F6 Pb1 Th1 (#26) was studied in r²SCAN+rVV10, where its density equals 8.41 g/cm³, its energy above competing phases equals 23 meV/atom and its cohesive energy equals 5.63 eV/atom.
Within DFT (r2SCAN), Ge2ON2 (Cmc21) is found to have a density of 4.55 g/cm³, an energy above competing phases of 4 meV/atom and a cohesive energy of 4.69 eV/atom.
Cd1 Pb1 Se2 (#166) was studied in r²SCAN+rVV10, where its density equals 7.73 g/cm³, its energy above competing phases equals 36 meV/atom and its cohesive energy equals 3.12 eV/atom.
Within r²SCAN+rVV10, C1 Cl1 Gd2 I1 (#156) is found to have a density of 6.47 g/cm³ and a cohesive energy of 5.25 eV/atom.
Within DFT (r2SCAN), As1 Sb2 Zr6 (#189) is found to have a density of 7.34 g/cm³, an energy above competing phases of 4 meV/atom, a cohesive energy of 5.52 eV/atom and a states at Fermi level of 0.99 per eV per atom.
Bi1 Mn1 O5 V1 (#2) was studied in r²SCAN+U, where its density equals 5.80 g/cm³ and its energy above competing phases equals -35 meV/atom.
Gd1 Pt1 Sb1 (#216) was studied in r²SCAN+rVV10, where its density equals 10.95 g/cm³, its energy above competing phases equals -141 meV/atom and its cohesive energy equals 5.69 eV/atom.
Cu2ZnSiTe4 (I-4) was studied in DFT (r2SCAN), where its density equals 5.71 g/cm³, its energy above competing phases equals 6 meV/atom and its cohesive energy equals 3.11 eV/atom. Experimentally, Cu2ZnSiTe4 (tetragonal) has a density of 5.795 g/cm³ (from X-ray cell).